Calculated properties

When a (101)-oriented surface of barium rhodium iridium germanide Ba2Rh3IrGe4 (space group P-4m2) (outermost layer half a plane of Ba, subsurface RhIr) is calculated with r2SCAN, the WF is 2.64 eV.
When a (001)-oriented surface of Sc5ZrIn6 intermetallic (space group Immm) (outermost layer Sc2In2, subsurface ScZrIn2) is calculated with r2SCAN, the WF is 3.82 eV.
When the (10-10) surface of YNiCu4 (space group P-6m2) (ending in Cu over 2 Cu) is calculated with r2SCAN, the WF is 4.43 eV.
We ran r2SCAN on a (101)-oriented surface of Ni4Ir3 intermetallic (space group I4/mmm) (outermost layer Ni, subsurface Ir, Ni, Ir, Ni and Ir) and found that its WF is 4.67 eV.
We ran r2SCAN on a (001)-oriented surface of titanium tungsten boride Ti3WB4 (space group Pm) (outermost layer half a plane of Ti, subsurface B, B, Ti and W) and found that its WF is 3.15 eV.
We ran r2SCAN on a (110)-oriented surface of copper oxide Cu2O3 (space group Cmmm) (outermost layer O, subsurface 2 Cu) and found that its WF is 5.93 eV.
We ran r2SCAN on a (001)-oriented surface of ScCuAu intermetallic (space group I4mm) (outermost layer Au, subsurface Sc) and found that its WF is 4.84 eV.
We ran r2SCAN on the (001) surface of Sr2MnReO6 (space group P21/c) (ending in 2 O over MnRe) and found that its WF is 4.96 eV.
When a (11-20)-oriented surface of calcium nickel boride CaNi12B6 (space group R-3m) (outermost layer 3 Ni, subsurface 2 Ni) is calculated with r2SCAN, the WF is 4.81 eV.
We ran r2SCAN on a (001)-oriented surface of CuGeSiP3 (space group Cm) (outermost layer half a plane of Cu, subsurface P) and found that its WF is 4.66 eV.
We ran r2SCAN on a (20-1)-oriented surface of bismuth aluminum sulfide BiAlS2 (space group C2/c) (outermost layer Bi, subsurface S) and found that its WF is 3.91 eV.
We ran r2SCAN on a (0001)-oriented surface of Y2CSe (space group R-3m) (outermost layer half a plane of Se, subsurface Y) and found that its WF is 5.39 eV.